{"compound": "TiO2(B)", "space_group": "C2/m", "system": "V substituting for Ti (5-fold site), 1 in 12", "method": "r2SCAN+rVV10", "remark": "doubtful: it includes the strain energy of another functional's geometry", "substitutional energy [eV]": 2.17}